| Compound | Space group | Case | Method | Remark | Principal ¹¹⁹Sn hyperfine coupling constant of smallest magnitude [MHz] | Intermediate-magnitude principal component of the tin-119 hyperfine interaction [MHz] | Largest-magnitude principal value of the ¹¹⁹Sn hyperfine tensor [MHz] |
|---|---|---|---|---|---|---|---|
| quartz (SiO2) | #154 | Al–Sn complex (Al_Si–Sn_Si), charge 0, spin 1/2, about C1 symmetry, nucleus: Sn with 4 O at 1.89 to 1.98 Å, part of the defect, 1.98 Å from the atom with the most spin | HSE | HSE06, which gave the structure, may spread the hole too far; the isotropic part lacks core polarization | 300 | 302 | 328 |
| cubic C | #227 | B–Sn complex (B_C–Sn_C), charge 0, spin 1/2, about C3v symmetry, nucleus: Sn with 6 C at 1.89 to 2.56 Å and 1 B at 1.94 Å, part of the defect, 1.94 Å from the atom with the most spin | HSE | the isotropic part lacks core polarization | -1028 | -1028 | -2339 |
| cassiterite (SnO2) | - | O-site C, charge +3, spin 1/2, about C1 symmetry, nucleus: Sn with 5 O at 2.00 to 2.04 Å, 2.81 Å from the atom with the most spin | HSE | this charge is never the stable one; a lower, rearranged state exists; the isotropic part lacks core polarization | -294 | -296 | -405 |